First-principles data

RhPdBi4 in P4/mmm; PET-MAD-S 1.6 (machine-learned potential); single-crystal elastic constant C44: 7.93 GPa; ν (Hill average): 0.404; polycrystalline P-wave velocity: 2.984 km/s; transverse wave speed c_T in a polycrystalline solid: 1.197 km/s; Debye temperature from elastic constants: 136.1 K
Sc2Sr3O5Te in P4/mmm; MACE-MPA-0 (machine-learned potential); single-crystal elastic constant C44: 36.94 GPa; ν (Hill average): 0.271
InCdSbS in R3m; MACE-MPA-0+D3(BJ) (machine-learned potential); single-crystal elastic constant C44: 12.69 GPa; ν (Hill average): 0.366; polycrystalline P-wave velocity: 3.541 km/s; transverse wave speed c_T in a polycrystalline solid: 1.626 km/s; Debye temperature from elastic constants: 175.6 K
PdCo4 in P-3m1; MEAM (force field); single-crystal elastic constant C44: 89.77 GPa; ν (Hill average): 0.315; polycrystalline P-wave velocity: 5.992 km/s; transverse wave speed c_T in a polycrystalline solid: 3.114 km/s; Debye temperature from elastic constants: 454.0 K